With HSE06 hybrid DFT, we obtain for a (0001)-oriented surface of Ti6Sn2O (P-3m1) (14.2 Å thick) an electron work function of 4.33 eV. With DFT (PBEsol), we obtain for a (100) thin film of YZrAs (~8 Å thick, indexed on the ordered crystal's axes, outermost Y replaced by Er) an electron work function of 3.48 eV. With v2-sregTM, we obtain for a (100)-oriented surface of ordered Sr0.5Ca0.5Si2 (I-4m2) (10.8 Å thick) an electron work function of 3.38 eV. Calculations on a (010)-oriented surface of Zr2Ta3Ge4 (P2_1/c) (10.4 Å thick) with BEEF-vdW yield an electron work function of 3.88 eV. Calculations on the point defect V_Ag^{0} in a sheet of Ag2HfCl6 (periodic cell with 36 atoms) with DFT (PBEsol) yield an electron work function of 6.82 eV. With r2SCAN meta-GGA, we obtain for a (001)-oriented surface of CaNi4Si6 (I-42m) (12.6 Å thick) an electron work function of 4.29 eV. With DFT (PBEsol), we obtain for a (100)-oriented surface of RhCuSe4 (P2/m) (19.2 Å thick) an electron work function of 5.65 eV. With WC, we obtain for a (110)-oriented surface of V2RhPt3 (Pmm2) (6.6 Å thick) an electron work function of 5.13 eV. Calculations on a (110)-oriented surface of CoPtNi2Al4 (P4mm) (6.1 Å thick) with r2SCAN meta-GGA yield an electron work function of 4.89 eV. Calculations on a (110) thin film of Ni4Zn (slab thickness ca. 12 Å, Miller indices {210} in the underlying cubic lattice, Pt substitution at the outermost Ni positions) with HISS (remark: doubtful) yield an electron work function of 4.75 eV. With HSEsol, we obtain for the (100) surface of BaMg2Si2 (I4/mmm) (9.2 Å film) an electron work function of 3.04 eV. With EV93, we obtain for a (110)-oriented surface of SrSn4 (Cmcm) (18.3 Å thick) an electron work function of 2.91 eV. With DFT (PBEsol), we obtain for a (001)-oriented surface of Ti4MnSe8 (F-43m) (10.4 Å thick) an electron work function of 5.03 eV. Calculations on a (11-20)-oriented surface of Pd2NiGe4 (R-3m) (7.7 Å thick) with DFT (PBEsol) yield an electron work function of 4.66 eV. Calculations on the (110) surface of Zr2Ni2In (Cmmm) (15.0 Å film) with HSE06 hybrid DFT yield an electron work function of 3.68 eV. Calculations on a (010)-oriented surface of Ca2AlSi (Amm2) (19.9 Å thick) with HISS yield an electron work function of 3.41 eV. With HSE06+D3(BJ), we obtain for a sheet of ZrNbTe4 (C2/m) (2 layers) an electron work function of 4.75 eV. Calculations on a (10-10) thin film of La3Bi2Se (≈12-Å-thick layer, indices in the ordered crystal's lattice basis) with DFT (PBEsol) yield an electron work function of 3.16 eV. Calculations on the (110) surface of Fe3PtNi2 (P4/mmm) (7.3 Å film) with DFT (PBEsol) yield an electron work function of 4.88 eV. Calculations on a (100)-oriented surface of CsCu5Se3 (Pmma) (14.9 Å thick) with DFT (PBEsol) yield an electron work function of 4.19 eV. With WC, we obtain for a (110)-oriented surface of ordered MgZr0.5Ti0.5 (P4mm) (6.3 Å thick) an electron work function of 3.49 eV. With HISS+SOC, we obtain for a (001)-oriented surface of CuSn2 (Pnma) (17.6 Å thick) an electron work function of 4.62 eV. With HSE06 hybrid DFT, we obtain for a (11-20)-oriented surface of BaLaZn2Si2 (P-3m1) (4.2 Å thick) an electron work function of 2.50 eV. With r2SCAN meta-GGA, we obtain for a (100) film of RhPd4Ni4 (about 8 Å thick (on the ordered crystal's own axes), with Au for the outermost Ni) an electron work function of 5.08 eV.